DFT results

According to r2SCAN on HSE06 geometries, the (S_P + V_Ga) complex in zinc-blende GaP (-1 charge state, S = 1/2, symmetry close to Cs) has a net spin on all the Ga atoms of 0.09 electrons, a net spin on all the P atoms of 0.90 electrons and a net spin on all the S atoms of 0.01 electrons.